DFT results

We ran DFT-PBEsol on tetragonal Ag₂HfZn₃ (#123) and found that its density of states within about 0.2 eV of the Fermi energy is 0.405 states/eV per atom, its modulus of rigidity (Hill average) is 41.14 GPa, its Young's modulus (Voigt–Reuss–Hill average) is 110.4 GPa, its elastic stiffness coefficient c11 is 146.1 GPa, its elastic stiffness coefficient c12 is 105.1 GPa and its elastic stiffness coefficient c13 is 102.0 GPa.

When orthorhombic YGaAl₃N₅ (#44) is calculated with DFT (LDA), the formation energy is -1.47 eV atom⁻¹.

We ran DFT-r2SCAN on orthorhombic Cd₂AlNO₂ (#36) (remark: doubtful) and found that its average high-frequency dielectric constant is 4.867 and its long-wavelength refractive index n∞ averaged over polarisation directions is 2.206.

When tetragonal PbSe₂ (#140) (uniaxial strain ∥ [100]: -1.5%) is calculated with GFN1-xTB (tight binding) (remark: without LO-TO splitting), the maximum zone-center phonon frequency (no LO-TO splitting) is 302 cm-1.

We ran rev-vdW-DF2 on BaIrGeO6 (P312) (remark: not the ground state; doubtful) and found that its formation energy is -1.69 eV atom⁻¹.

When cubic VRuIrGa (#216) is calculated with DFT-PBEsol, the θD from elastic constants is 345.3 K.

We ran DFT (LDA) on tetragonal CdY₂ScN (#123) and found that its density of states within about 0.2 eV of the Fermi energy is 0.776 states/eV per atom.

When cubic Nb₄Rh₄SbAs₃ (#215) is calculated with DFT-PBEsol (remark: doubtful: two programs disagree under PBEsol), the density of states within about 0.4 eV of the Fermi energy is 0.973 states/eV per atom.

We ran DFT (LDA) on ZrTiPt (Imma) and found that its theoretical E_gap is 0.00 eV.

When Al2SSe2 (Imm2) is calculated with PET-OMat-S (machine-learned potential) (remark: without LO-TO splitting), the maximum zone-center phonon frequency (no LO-TO splitting) is 471 cm-1.

When tetragonal KHCl₂ (#140) is calculated with DFT-r2SCAN, the formation energy is -1.44 eV atom⁻¹.

When trigonal PbHgS₂ (#156) is calculated with MS2, the effective mass of electrons is 0.16 m0.

When orthorhombic InHCl (#71) is calculated with DFT-PBEsol, the density ρ is 2.785 g/cm3, the mean nearest-neighbour distance is 2.124 Å, the unit-cell edge length a is 4.252 Å, the unit-cell parameter b is 4.326 Å, the lattice parameter c is 19.61 Å and the average distance from the Cl site to its 9 nearest neighbors is 3.352 Å.

When rhombohedral Ca₂CdWO₆ (#146) is calculated with DFT (LDA), the formation energy is -2.73 eV atom⁻¹.

When CdHg2Zn3S6 (P3m1) is calculated with DFT-r2SCAN, the orientationally averaged effective hole mass (harmonic average) is 0.351 m0.

We ran SevenNet-0 (machine-learned potential) on cubic Laves phase TaCo₂ (remark: without LO-TO splitting) and found that its maximum zone-center phonon frequency (no LO-TO splitting) is 311 cm-1.

When MgHfN2 (I-42d) is calculated with DD-RSH-CAM, the theoretical E_gap is 4.24 eV.

We ran DFT-PBEsol on rhombohedral NaLaScNbO₆ (#146) and found that its bulk modulus K is 97 GPa.

We ran PET-OMat-S (machine-learned potential) on rhombohedral La₂PdTe (#166) and found that its elastic stiffness coefficient c44 is 17.20 GPa, its polycrystalline Poisson's ratio ν (Hill average) is 0.350, its aggregate compressional wave velocity VP is 3.253 km/s, its vt (polycrystal) is 1.561 km/s and its θD from elastic constants is 165.4 K.

We ran AM05 on MgLaNi2Bi2 (P-3m1) and found that its mean atomic volume is 21.0 Å³/atom.

When LaPdP (P-6m2) is calculated with PET-OMAD-S (machine-learned potential), the elastic stiffness coefficient c44 is 40.03 GPa, the polycrystalline Poisson's ratio ν (Hill average) is 0.319, the aggregate compressional wave velocity VP is 4.709 km/s, the vt (polycrystal) is 2.429 km/s and the θD from elastic constants is 296.0 K.

When cubic NiCu₇ (#225) is calculated with DFT-PBEsol, the polycrystalline Poisson's ratio ν (Hill average) is 0.335, the aggregate compressional wave velocity VP is 5.308 km/s, the vt (polycrystal) is 2.643 km/s and the θD from elastic constants is 395.1 K.

We ran DFT-PBEsol on B20 PtAl (+2.25% shear, axes [110] and [001]) and found that its lowest optical phonon frequency at Γ (imaginary shown as negative) is 98.26 cm-1.

When triclinic ZnTiO₃ (#2) (biaxially strained by -1% in the (001) plane) is calculated with SevenNet-0 (machine-learned potential), the mean atomic volume is 14.6 Å³/atom.